Simulation summary

Within DFT-PBEsol, KMnH₃ [Pm-3m, no. 221] (with the lattice vectors of RbMnH₃) is found to have a Debye temperature derived from elastic moduli of 479.9 K.
Within DFT-PBE, L12 PdNi3 [Pm-3m] is found to have a Debye temperature derived from elastic moduli of 422.5 K.
YSc₂InN₄ [P4/mmm, no. 123] was studied in DFT-PBE, where its Debye temperature derived from elastic moduli equals 636.3 K.
SnZrSi₂O₈ [I-4m2, no. 119] was studied in DFT-PBEsol, where its Debye temperature derived from elastic moduli equals 653.0 K.